Computed values

[r²SCAN+rVV10] a-Al2O3 (7.2 F/nm²), surface Al atom (bonded to F and 4 O, and to Cl of the adsorbate; 1.8 Å below the adsorbate-free surface's top heavy atom) beside intact adsorbed HCl, 0.90 nm⁻² coverage (remark: one small patch, and a learned potential made the glass; the surface is metastable, as it has a lower form; a bond of the surface opens): bond length d(Al-F) = 1.81 angstrom, d_min(Al–O) = 1.83 angstrom, longest Al-O bond distance = 2.09 angstrom, aluminum–chlorine bond distance to the adsorbate = 2.48 angstrom